Compound; Case; Method; Remark; Result
gaseous nPr⁻; singlet, anion of: propyl radical; ωB97X-D3(BJ); the ion is at best metastable; "shortest C–C bond length 1.518 angstrom; longest C–C bond distance 1.550 angstrom; shortest carbon–hydrogen bond length 1.096 angstrom; longest C–H bond distance 1.106 angstrom"
gaseous C6F5⁺; singlet, cation of: pentafluorophenyl radical; ωB97X-D3(BJ); a ground state's spin is unsure; "shortest C–C bond length 1.365 angstrom; longest C–C bond distance 1.456 angstrom; shortest carbon–fluorine bond length 1.290 angstrom; longest C–F bond distance 1.309 angstrom"
gaseous cyclohexene; -; ωB97X-D3(BJ); -; "shortest C–C bond length 1.337 angstrom; longest C–C bond distance 1.532 angstrom; shortest carbon–hydrogen bond length 1.097 angstrom; longest C–H bond distance 1.107 angstrom"
gaseous C6F5⁻; singlet, anion of: pentafluorophenyl radical; ωB97X-D3(BJ); -; "shortest C–C bond length 1.369 angstrom; longest C–C bond distance 1.389 angstrom; shortest carbon–fluorine bond length 1.358 angstrom; longest C–F bond distance 1.382 angstrom"